r2SCAN predicts that substitutional Se replacing the dangling-bond N of the Ga3 back-bonded site near a Si$_{3}$N$_{4}$–polar GaN interface (1.0 Å into the GaN from interface 2, the N face, (000-1), of GaN against Si3N4) (remark: one site in one model; not checked against measurements) has a passivation reaction energy (negative if exothermic) exchanging atoms with trigonal Se and N2 molecules (Fermi level at mid-gap of GaN) of -0.16 eV.